Simulation summary

Q: What does HSE give for the gold interstitial (Auᵢ) in anatase titanium(IV) oxide (at the energy minimum of the migration path) (remark: not checked against measurements)?
A: The charge-state +1 relaxation volume, Fermi level pinned to the valence band edge is 11.6 Å³ and the defect relaxation volume in charge state +1 at E_F = E_CBM is 11.4 Å³.

Q: What does DD-RSH-CAM give for the phosphorus interstitial (Pᵢ) in ordered Ga₀.₈₇₅Al₀.₁₂₅As (F-43m) (alloy with ordered site occupancies) (remark: a lower state may be missing; spin-orbit coupling matters here, and is left out; a charge may not be stable; this method missed its lab check)?
A: The (0/+1) thermodynamic transition level above the valence band edge is 0.83 eV, the (0/+1) thermodynamic transition level below the conduction band edge is 0.88 eV, the (−1/0) thermodynamic transition level above the valence band edge is 0.88 eV and the (−1/0) thermodynamic transition level below the conduction band edge is 0.83 eV.

Q: What does GGA-PBEsol give for O diffusion along the Σ5 (210)[001] symmetric tilt grain boundary in fcc Ir (remark: the same calculation in r2SCAN missed its lab check)?
A: The activation energy for migration of interstitial O along [001] is 1.18 eV and the activation energy for migration of interstitial O along [1-20] is 1.18 eV.

Task: estimate the r²SCAN result for an O atom (bonded to 2 In, 1 Ga and 1 Zn; to 3 In without the defect; 3.93 Å from the defect) at an O vacancy (charge 0; the missing O was bonded to 3 In and 1 Zn; nearest metals In at 1.8 Å, Zn at 2.1 Å, In at 2.3 Å, In at 2.3 Å and Ga at 3.3 Å) in amorphous In-Ga-Zn-O (In:Ga:Zn = 2:1:1) (remark: not checked against measurements; a learned potential made the glass; with the core hole its sign may differ).
Answer: O 1s binding energy shift in the initial-state approximation, relative to the O mean in the pristine film -0.13 eV and ΔE_B(O 1s, initial state) with respect to the same site in the defect-free cell 0.47 eV

Q: What does r²SCAN give for tin diffusion via vacancies in Ru-Al compound Ru₂Al₃ (I4/mmm) (starting from Sn_Ru + V_Ru, lowest-energy pair with Sn moved to the Al site)?
A: The Bader atomic charge of tin in the transition-state configuration is -0.95 e, the μ(Sn) at the transition state is 0 μ_B, the relaxation volume ΔV_rel at the transition state is 14.6 Å³, the closest Sn-Al contact in the saddle-point configuration is 2.72 Å and the closest Sn-Ru contact in the saddle-point configuration is 2.83 Å.

Q: What does r²SCAN give for a Zn atom (bonded to 3 O and 1 H; to 4 O without the defect; 1.65 Å from the defect) at an O vacancy holding one H (charge -1; as H on metal; the missing O was bonded to 2 In and 2 Zn; nearest metals Zn at 1.8 Å, Zn at 2.0 Å, In at 2.1 Å, In at 2.6 Å and Zn at 3.8 Å) in amorphous-phase InGaZnO₄ (remark: such values missed their lab check; a learned potential made the glass; it may ionize in a larger cell; metals trap two of the electrons, and in HSE06 such forms are almost never as stable as charge +1; the sign means little, as η is near 1)?
A: The ⁶⁷Zn quadrupole coupling constant (C_Q) is 20.4 MHz and the asymmetry parameter η of the electric field gradient tensor is 0.95.

Task: estimate the r²SCAN result for an interface-adjacent H interstitial in the Al₂SiO₅/GaN(0001) heterostructure (depth 2.3 Å in amorphous Al₂SiO₅ from interface 2 (N-polar (000-1) GaN/a-Al₂SiO₅), q = +1: bonded to 2 O, q = -1: bonded to 1 Al) (remark: one site in one model; the H stays a proton, with its electrons on the stack's own atoms; the same calculation in HSE06 missed its lab check).
Answer: effective correlation energy U_eff at charge state 0 -3.07 eV

Task: estimate the HSE06 ΔSCF on r2SCAN+rVV10 geometries result for an F atom (bonded to C; one of 2 alike) of intact adsorbed CF2 on clean AlN(10-10) (coverage = 1.08/nm2) (remark: not checked against measurements; at best metastable, as a reacted form is lower).
Answer: F 1s BE shift (reference: F attached to C in CF₂ vapor) -4.86 eV

Task: estimate the r2SCAN ΔSCF on r2SCAN+rVV10 geometries result for a surface Ta atom (bonded to 10 Ta, and to Cl of the adsorbate; 0.1 Å above the adsorbate-free surface's top heavy atom; one of 4 alike) beside reacted SiHCl3 (split into ClSi (on Ta), H (on Ta) and 2 × Cl (on Ta)) on bare (110)-oriented tantalum surface (coverage = 0.81/nm2) (remark: its lab check passed, but had no case like this; other products may be lower).
Answer: Ta 4f7/2 BE (vs. E_F, one-point calibration to experiment) 22.05 eV, binding energy offset of the tantalum 4f7/2 photoemission peak from the substrate's own peak 0.48 eV, initial-state component of the Ta 4f7/2 binding energy shift with respect to the substrate line 0.57 eV and final-state term of ΔE_B(Ta 4f7/2) relative to the substrate peak -0.09 eV

Task: estimate the rev-vdW-DF2 result for the band of the C-C stretch of CH3 bonded to C (the lower in wavenumber of 2 such; 2 modes per cell) at the reacting site after the step O-H* + SiMe3(NEt2) → O-SiMe2(NEt2)* + CH4 on SiO₂ (amorphous, surface OH: 4.1 nm⁻²) (cell area 1.5 nm²) (remark: one small patch, and a learned potential made the glass; the product may have lower forms).
Answer: average length of the stretching bonds 1.529 Å

Task: estimate the collision-limit rate theory on r2SCAN-D4//ωB97X-D3(BJ) result for the exchange reaction PtCl₂(CO)₂(g) + Al(N(CH₃)₂)3(g) → Pt(N(CH₃)₂)Cl(CO)₂(g) + Al(N(CH₃)₂)2Cl(g) (remark: not checked against measurements; no saddle was found, and the real rate may be far lower; one step's saddle wasn't found in DFT; the pair may be trapped as a complex).
Answer: log10 k_∞ at 100 °C (upper limit, k_∞ in cm³ molecule⁻¹ s⁻¹) -9.7, log10 k_∞ at 200 °C (upper limit, k_∞ in cm³ molecule⁻¹ s⁻¹) -9.7, log10 k_∞ at 300 °C (upper limit, k_∞ in cm³ molecule⁻¹ s⁻¹) -9.6 and log10 k_∞ at 400 °C (upper limit, k_∞ in cm³ molecule⁻¹ s⁻¹) -9.6

Q: What does HSE06-D3(BJ)//r2SCAN+rVV10 give for the ligand transfer F* + SiBr4 → Br* + SiFBr3, which hands Br to a top Zn atom (originally bonded to 5 F) on (110) ZnF₂ (1.65 nm² surface cell) (remark: r2SCAN+rVV10 missed its lab check on barriers)?
A: The activation energy from the adsorbed state is 0.69 eV, the apparent activation barrier relative to the separated reactants is -0.23 eV and the reverse barrier from the adsorbed products is 1.10 eV.

Task: estimate the HSE06-D3(BJ)//r2SCAN+rVV10 result for the ligand transfer F* + BCl3 → Cl* + BFCl2, which hands Cl to a top La atom (originally bonded to 9 F; already with 2 Cl in place of as many F) on (0001) LaF₃ (1.33 nm² surface cell) (remark: not checked against measurements; other bonds change too).
Answer: ΔE_reaction, most strongly bound state found to noninteracting products 1.25 eV

Task: estimate the PBEsol ΔSCF on r2SCAN+rVV10 geometries result for an I atom (bonded to Ti, and to Al of the surface; I-Ti 2.88 Å, I-surface Al 2.61 Å) of intact adsorbed TiI4 on clean α-Al₂O₃(0001) slab (coverage = 0.73/nm2) (remark: its lab check passed, but had no case like this; partly dissociated, with a bond stretched by over 18%; at best metastable, as a reacted form is lower).
Answer: I 3d5/2 binding energy (referenced to the vacuum level of the adsorbate-free surface, calibrated to one measured line) 625.14 eV

Task: estimate the harmonic transition-state theory on r2SCAN+rVV10//rev-vdW-DF2 result for the reaction Cu(P(CH3)3)(Cp)* + H* → Cu(P(CH3)3)* + CpH* on Al-terminated θ-CuAl2(001) precovered with 16.4 H per nm² (surface cell area 1.83 nm²) (remark: the same calculation in rev-vdW-DF2 missed its lab check on clean surfaces' barriers; the surface itself rearranges; the layer rearranges into a higher form than its reference, and a lower one may exist; the barrier may be too high, as the path starts above the reactants' lowest state; may include a further rebuilding of the surface; DFT didn't follow the whole path; may be too fast, as any rise to the separated fragments isn't counted).
Answer: log10 of the site-normalized forward rate constant in s⁻¹ at unit coverages, 200 °C 2.9, log10 of the site-normalized forward rate constant in s⁻¹ at unit coverages, 300 °C 4.9 and log10 of the site-normalized forward rate constant in s⁻¹ at unit coverages, 400 °C 6.3

Task: estimate the HSE06 on r2SCAN geometries result for the O atom (of those within 4 Å) whose 1s level changes most at interstitial H (charge -1) in amorphous In-Ga oxide (In:Ga = 1:5) (remark: such values missed their lab check; a learned potential made the glass; some sites include a lasting rearrangement of the glass; most sites probably have a lower form).
Answer: average magnitude of C_Q = e²qQ/h for ¹⁷O over the 8 sites with a bonding environment of 1 In and 2 Ga 5.85 MHz and average magnitude of C_Q = e²qQ/h for ¹⁷O over the 5 sites with a bonding environment of 1 In and 3 Ga 2.95 MHz

Task: estimate the G0W0@ωB97X-D3(BJ)//ωB97X-D3(BJ) result for gaseous InHF2 (name: difluorohydridoindium) (remark: not checked against measurements).
Answer: IE of occupied level 8, numbered from the top with degenerate levels merged 35.0 eV

Q: What does r2SCAN on rescaled PBEsol geometries give for a free-standing 0.68 nm thick (111) film of Pt (Fm-3m) (3 atomic layers, with 7.5 F atoms/nm² adsorbed in an ordered layer on the top face, 300 K, current along [10-1]) (remark: not checked against measurements)?
A: The Sharvin conductance per width G_Sh/W at a Fermi-level offset of -0.2 eV is 13.0 G₀/nm, the Sharvin conductance per width G_Sh/W at a Fermi-level offset of -0.1 eV is 13.0 G₀/nm, the Sharvin conductance per width G_Sh/W at a Fermi-level offset of +0.1 eV is 12.2 G₀/nm and the Sharvin conductance per width G_Sh/W at a Fermi-level offset of +0.2 eV is 11.3 G₀/nm.

Q: What does r2SCAN with semicore states give for an O atom (bonded to 2 In and 1 Ga at 1.83 to 2.17 Å) in amorphous ternary oxide containing indium and gallium in a mole ratio of 1 to 1 (defect-free, melt-quenched sample 6) (remark: such values missed their lab check; a learned potential made the glass)?
A: The oxygen-17 quadrupolar coupling C_Q is 5.13 MHz.

Q: What does HSE06 (relaxed in HSE06) give for O at an interstitial site in amorphous In-Ga-Zn oxide (In:Ga:Zn = 1:3:2 at. ratio) (site hosting a peroxide anion at net defect charge 0, cation–O distances 1.88 Å (Ga) and 2.05 Å (Zn) for one atom, 2.13 Å (Zn) and 2.21 Å (In) for the other) (remark: a learned potential made the glass; not checked against measurements, and a related check on crystals missed; one site in one model; includes a lasting rearrangement of the glass)?
A: The correlation energy U including structural relaxation is -0.92 eV.

Task: estimate the GGA-PBEsol result for randomly placed Ge atoms on Al sites in Al3Sc (Pm-3m) (5.8 per 100 lattice sites, or 8% of the Al sites).
Answer: density 3.35 g/cc and volumetric strain with respect to the ideal crystal with an equal number of sites (error bar of at least 0.5 percentage points) -0.3 %

Task: estimate the PBEsol molecular dynamics result for one impact of a neutral 25 eV Ar atom on two-dimensional WSe₂ monolayer (normal incidence, impact line 1.12 Å from a top Se atom and 1.16 Å from a W atom 1.7 Å below the top, slab at 0 K) (remark: not checked against measurements; one trajectory, not a mean).
Answer: kinetic energy retained by the reflected argon 5.75 eV and scattered Ar energy normalized to its incident energy 23.0 %

Q: What does harmonic transition-state theory on rev-vdW-DF2 give for the reaction RuOF4* → RuOF3* + F* on Ru(0001) precovered with 5.9 CH3 per nm² (1.02 nm² cell) (remark: this method missed its lab check on clean surfaces' barriers; the saddle has no imaginary mode on a rigid slab; may be too fast, as any rise to the separated fragments isn't counted)?
A: The log₁₀ of the forward rate constant k_f (s⁻¹) at 200 °C is 9.1, the log₁₀ of the forward rate constant k_f (s⁻¹) at 300 °C is 9.9 and the log₁₀ of the forward rate constant k_f (s⁻¹) at 400 °C is 10.4.

Task: estimate the r²SCAN result for in-plane diffusion of Co in the Σ = 7 (321)[-111] symmetric tilt grain boundary of Cu (fcc) (remark: this method missed its lab check).
Answer: segregation energy referenced to the solute's lowest-energy site in bulk Cu (negative values favor segregation) -0.02 eV

Task: estimate the DD-RSH-CAM result for a sodium dopant on an aluminum site (Na(Al)) in ordered Ga₀.₂₅Al₀.₇₅P (P-43m) (alloy with ordered site occupancies).
Answer: (−2/−1) thermodynamic transition level above the valence band edge 1.20 eV and (−2/−1) thermodynamic transition level below the conduction band edge 1.26 eV

Q: What does r2SCAN+rVV10 give for scandium-doped tetragonal HfO₂ (space group P42/nmc) with Sc on 6.25% of its cation sites and compensating vacancies on 1.56% of its O sites (lattice-matched to the polar phase's (111) plane under +2% biaxial strain, own minimum-energy orientation, cation disorder from a single Hf₃₀Sc₂O₆₃ SQS) (remark: this method missed its lab check; the tetragonal cell is distorted, and is tetragonal only on average)?
A: The energy difference from the polar Pca2_1 film, E − E_film(Pca2_1) is 27.2 meV per formula unit.

Task: estimate the r²SCAN result for a Zn atom (bonded to 4 O; 3.80 Å from the defect) at an O vacancy (charge +2; the missing O was bonded to 1 Ga and 2 Zn; nearest metals Zn at 1.9 Å, Ga at 2.4 Å, Zn at 2.4 Å, Ga at 2.7 Å and Zn at 2.8 Å) in amorphous ternary oxide containing gallium and zinc in a mole ratio of 1 to 1 (remark: not checked against measurements; a learned potential made the glass; without the cell's charged background, about 0.2 eV higher per unit of positive charge; with the core hole its sign may differ).
Answer: Zn 1s binding energy shift in the initial-state approximation, relative to the Zn mean in the pristine film 0.56 eV and ΔE_B(Zn 1s, initial state) with respect to the same site in the defect-free cell 0.15 eV

Task: estimate the r2SCAN on r2SCAN+rVV10 geometries result for the reaction Si-C + HBr → Si-Br + H-C of one molecule with one Si-C bond in a-SiOCN (11 at.% H, Si₄₀O₄₀N₁₈C₁₀H₁₄ supercell) (at the bond giving the lowest saddle point located) (remark: barely checked against measurements; the glass is a bond-switching model; probably about 0.2 eV too low, to judge by coupled cluster on molecules).
Answer: activation energy relative to the molecule's lowest-energy state next to the bond 1.09 eV

Q: What does r2SCAN+rVV10 give for polar orthorhombic (Pca21) ZrO₂ (+3% biaxially strained (101) film, homogeneous polarization reversal along the T-phase path) (remark: the tetragonal structure is distorted)?
A: The mean distance moved by the anions relative to the cations is 0.477 Å and the anion effective charge Z_eff averaged over its displacement is -1.92 e.

Task: estimate the HSE result for Se on As's site next to a vacancy of Ga in zinc-blende GaAs (F-43m) (charge -1, spin 1/2, about Cs symmetry, nucleus: As with 3 Ga at 2.43 to 2.47 Å, with the most spin, mean of 2 alike) (remark: probably depends on the cell's size; the isotropic part lacks core polarization; in a test radical the isotropic part was over 25% off the all-electron value).
Answer: smallest-magnitude principal value of the ⁷⁵As hyperfine tensor 297 MHz, ⁷⁵As A-tensor principal value (second largest in magnitude) 301 MHz and largest-magnitude principal value of the ⁷⁵As hyperfine tensor 570 MHz

Task: estimate the r2SCAN+rVV10 result for the reaction Sn-O + H2O → Sn-OH + H-O of one molecule with one Sn-O bond in vitreous ZnSnO₃ (one typical site: 2.03 Å bond, attacked Sn with 6 O neighbors, leaving O with 1 Zn and 2 Sn neighbors, angles to the bond 106° and 128°) (remark: a learned potential made the glass; other bonds change too; the molecule falls apart with no barrier; the attacked bond doesn't fully break).
Answer: reaction-energy zero-point correction ΔZPE (free gas and pristine glass as reference) 0.12 eV

Task: estimate the PBEsol ΔSCF on HSE06 geometries result for a Ga atom (bonded to 1 O at 1.93 Å and 3 N at 1.94 to 1.95 Å; bonded to the added O; 1.6 Å into the Al0.25Ga0.75N from the interface at the N face (000-1) of Al0.25Ga0.75N) at an N dangling bond (backed by three Ga) with O in place of the N (charge 0; 1.2 Å into the Al0.25Ga0.75N from the interface at the N face (000-1) of Al0.25Ga0.75N) in a stack of Al₂O₃ on (0001) Al₀.₂₅Ga₀.₇₅N (remark: atoms' shifts narrowly missed their lab check; one small model of the interface; the glass has partly ordered).
Answer: Ga 2p XPS peak shift towards higher binding energy from the mean peak position inside defect-free Al₀.₂₅Ga₀.₇₅N 0.33 eV, initial-state contribution to the Ga 2p core-level shift relative to the mean line position inside defect-free Al₀.₂₅Ga₀.₇₅N 0.15 eV and core-hole screening term in the gallium 2p photoemission shift from the mean line inside the Al₀.₂₅Ga₀.₇₅N before the defect is introduced 0.18 eV